Computed values

Formula & Space group & Theory & Result \\
\hline
cubic KRuBr6 & F-43m & r²SCAN+rVV10 & dNN(Ru–Br) 2.47 Å; dNN(K–Br) 3.59 Å \\
hexagonal Sc3Rh2PdSn3 & P-62m & DFT (r2SCAN) & Sc 3d PDOS at EF (states/eV/Sc atom) 0.32; Rh 4d PDOS at EF (states/eV/Rh atom) 0.24; Pd 4d PDOS at EF (states/eV/Pd atom) 0.054; Sn 5s PDOS at EF (states/eV/Sn atom) 0.010; Sn 5p PDOS at EF (states/eV/Sn atom) 0.18 \\
monoclinic Y8RhGa2 & C2/m & DFT (r2SCAN) & Re εr at 633 nm wavelength -1.6; ε2 at 633 nm 18 \\
monoclinic Tl2HfBr4Cl2 & C2/m & r²SCAN+rVV10 & per-atom electron population of the occupied Cl(3p) states 5.4; barycentre of the filled part of the Cl 3p band referenced to the valence band edge Ev -1.92 eV \\
cubic RhCuZnGa & F-43m & DFT (r2SCAN) & ratio of absorption cross-section to particle volume for a small sphere suspended in water at wavelengths of 400 to 700 nm 31 μm²/μm³; ratio of absorption cross-section to particle volume for a small sphere suspended in water at wavelengths of 700 to 1350 nm 3.9 μm²/μm³ \\
monoclinic Nd5O4(TeO3)2Cl3 & C2/m & DFT (r2SCAN) & C11 145 GPa; C12 67.3 GPa; C13 26.5 GPa; C22 145 GPa; C23 22.9 GPa; C33 86.1 GPa \\
orthorhombic LaNi2Cu10 & Fmmm & DFT (r2SCAN) & average Bader volume per La atom 19.4 Å³; average Bader volume per Ni atom 12.2 Å³; average Bader volume per Cu atom 12.7 Å³ \\
orthorhombic Ag2HgSeCl2 & Cmc2_1 & r²SCAN+rVV10 & electron effective mass along [001] 0.27 m_0; effective electron mass in the b direction 0.34 m_0; electron effective mass along the a axis 0.43 m_0 \\